compound & symmetry & functional & result \\
\hline
Sr$_2$NH & P$\bar{3}$m1, No. 164 & r2SCAN meta-GGA & ρ$_{calc}$ 4.014 g/cm^3; average nearest-neighbor distance 2.636 angstrom; cell length a 3.723 angstrom; lattice parameter c 6.559 angstrom; mean distance between the strontium site and the 6 closest atoms 2.710 angstrom \\
YGa3N4 & R3m & r2SCAN meta-GGA & ρ$_{calc}$ 5.683 g/cm^3; average nearest-neighbor distance 1.979 angstrom; cell length a 3.299 angstrom; lattice parameter c 32.94 angstrom; mean distance between the yttrium site and the 4 closest atoms 2.185 angstrom \\
TiCoS$_2$ & P$\bar{3}$1m, No. 162 & r2SCAN meta-GGA & ρ$_{calc}$ 4.680 g/cm^3; average nearest-neighbor distance 2.469 angstrom; cell length a 6.068 angstrom; lattice parameter c 5.706 angstrom; average nearest-neighbor distance around Ti (CN = 6) 2.479 angstrom; average nearest-neighbor distance around Co (CN = 6) 2.471 angstrom \\
WVGe$_2$Si$_2$ & Amm2, No. 38 & r2SCAN meta-GGA & ρ$_{calc}$ 8.683 g/cm^3; average nearest-neighbor distance 2.607 angstrom; cell length a 4.573 angstrom; lattice constant b 4.580 angstrom; lattice parameter c 7.965 angstrom; mean distance between the vanadium site and the 10 closest atoms 2.640 angstrom \\
CuGaGe$_2$O$_6$ & R3, No. 146 & r2SCAN meta-GGA & ρ$_{calc}$ 6.362 g/cm^3; average nearest-neighbor distance 1.893 angstrom; cell length a 4.975 angstrom; lattice parameter c 13.68 angstrom; mean distance between the germanium site and the 6 closest atoms 1.910 angstrom \\
Ta$_2$Ti$_5$ & I4/mmm, No. 139 & r2SCAN meta-GGA & ρ$_{calc}$ 8.186 g/cm^3; average nearest-neighbor distance 2.817 angstrom; cell length a 3.357 angstrom; lattice parameter c 21.64 angstrom; mean distance between the titanium site and the 8 closest atoms 2.830 angstrom \\
ZrPdCu & I4mm, No. 107 & r2SCAN meta-GGA & ρ$_{calc}$ 8.870 g/cm^3; average nearest-neighbor distance 2.781 angstrom; cell length a 3.416 angstrom; lattice parameter c 8.379 angstrom; mean distance between the zirconium site and the 10 closest atoms 2.793 angstrom \\
SnNbAsO$_6$ & P312, No. 149 & r2SCAN meta-GGA & ρ$_{calc}$ 5.985 g/cm^3; average nearest-neighbor distance 2.017 angstrom; cell length a 5.241 angstrom; lattice parameter c 4.462 angstrom; mean distance between the niobium site and the 6 closest atoms 1.992 angstrom \\
Mg$_4$GeSe$_2$S$_3$ & Cm, No. 8 & DFT (PBEsol) & ρ$_{calc}$ 3.710 g/cm^3; average nearest-neighbor distance 2.607 angstrom; cell length a 11.88 angstrom; lattice constant b 5.367 angstrom; lattice parameter c 8.406 angstrom; cell angle beta (conventional cell) 134.9 ° \\
TiNi2 & Fd-3m & r2SCAN meta-GGA & ρ$_{calc}$ 7.479 g/cm^3; average nearest-neighbor distance 2.485 angstrom; cell length a 6.646 angstrom; mean distance between the nickel site and the 6 closest atoms 2.350 angstrom \\
ZrIr$_2$Fe & P4/mmm, No. 123 & DFT (PBEsol) & ρ$_{calc}$ 15.08 g/cm^3; average nearest-neighbor distance 2.732 angstrom; average nearest-neighbor distance around Fe (CN = 12) 2.746 angstrom \\
Mg$_2$Zn$_2$SeTe$_3$ & Cm, No. 8 & r2SCAN meta-GGA & ρ$_{calc}$ 4.534 g/cm^3; average nearest-neighbor distance 2.602 angstrom; cell length a 14.52 angstrom; lattice constant b 4.345 angstrom; lattice parameter c 7.565 angstrom; cell angle beta (conventional cell) 100.2 ° \\